Calculated properties

Compound, Space group, Method, Calculated minimum direct energy gap [eV], Crystal density [g cm⁻³], Energy above the lowest-energy combination of other phases [meV/atom]
Cu6O8Pt, No. 12, HSE, 1.39, 6.35, 105